Rb3PoH in R-3m, neutral O interstitial, 35-atom cell, from the pure elements by LDA (remark: doubtful: it includes the strain energy of another functional's geometry) → formation enthalpy -0.90 eV